According to DFT-HSE06, CsRbK₄Cl₆ in C2/m has a computed direct band gap of 6.272 eV.